Computed values

[r2SCAN] Han purple (CuBaSi₂O₆) (space group #142): hole effective mass in the ab plane = 30 m_0
[r2SCAN] triclinic PdNiSe₂ (space group #2): Drude plasma energy ħΩ_p = 0.49 eV, vF,rms = 2.03 ×10⁵ m/s, ρ0 × λ = 475 ×10⁻¹⁶ Ω m², smallest intraband plasma frequency = 0.33 eV, maximum plasma frequency = 0.61 eV, figure of merit ρλ along the optimal transport axis = 338 ×10⁻¹⁶ Ω m²
[r2SCAN] hexagonal GaV₃Nb₂ (space group #194): 4d orbital population per Nb atom (occupied states) = 4.3, occupied Nb 4d band centre relative to EF = -1.69 eV, 3d orbital population per V atom (occupied states) = 4.0, occupied V 3d band centre relative to EF = -1.44 eV, 4s orbital population per Ga atom (occupied states) = 1.1, occupied Ga 4s band centre relative to EF = -7.28 eV
[r2SCAN] orthorhombic Al₇Ag₅La (space group #44): interband ε2 at 0.5 eV = 58, interband ε2 at 0.75 eV = 44, interband ε2 at 1 eV = 33, interband ε2 at 1.25 eV = 32, interband ε2 at 1.5 eV = 34, interband ε2 at 2 eV = 31
[r2SCAN] La5Ga2Sn (space group I4/mcm): total DOS at the Fermi energy calculated with SOC = 0.63 per eV per atom
[r2SCAN] tetragonal InRuEr₂ (space group #123): shear elastic modulus = 43.5 GPa, Young's modulus (Y) = 112 GPa, Poisson ratio (ν) = 0.28, ρ = 10.3 g/cm^3, bulk modulus of elasticity = 84.5 GPa, universal anisotropy index A^U = 0.98
[r2SCAN] NaAmO2(CO3) (space group P63/mmc): V/N = 13 Å3/atom
[r2SCAN+rVV10] monoclinic U₃AgCs₂S₈ (space group #8): degree of transport spin polarisation = 100 %
[r2SCAN] trigonal V₂CsAsO₈ (space group #147): average electron effective mass = 3.70 m_0
[r2SCAN+rVV10 shifted to the HSE06 gap] triclinic C₆H₁₄Cl₃N₂NaO₈ (space group #2): refractive index n (λ → ∞) = 1.67, electronic part of the relative permittivity (εel) = 2.79, real refractive index (589 nm) = 1.71, birefringence Δn at long wavelengths = 0.211, Δn at 589 nm = 0.239, Vd = 25
[r2SCAN] orthorhombic Zn₃AuCo₂ (space group #65): V/N = 13 Å3/atom
[r2SCAN] tetragonal AlMo₂Sc (space group #99): V/N = 17 Å3/atom